1. ZrCu2Al [P63/mmc]: r2SCAN meta-GGA resistivity from phonons at 300 K (in the basal plane) 26.15 μΩ cm, resistivity from phonons at 300 K (along c) 24.52 μΩ cm, electron-phonon coupling constant λ 0.276, electrons' mean free path at 300 K 7.805 nm
2. Al1 Ga3 Sb2 Sn1 Te1 [Cm]: PET-OMAD-S (machine-learned potential) energy of formation -0.12 eV per atom
3. intermetallic Pt3Au6ZnHg2 [Cmm2], +1% equibiaxial strain in (100): DFT (PBEsol) lowest optical phonon at the zone centre (negative if imaginary) 42.15 cm⁻¹
4. ordered Sn0.4Si0.2Ge0.4 [R3m]: DFT (PBEsol) lowest optical phonon at the zone centre (negative if imaginary) 29.34 cm⁻¹